formula; space group; theory; volume [Å³ per atom]
orthorhombic TaNb5Ga2N2; Amm2, no. 38; PET-OMat-S (machine-learned potential); 14.9
tetragonal HfSe; I41md, no. 109; r²SCAN; 19.4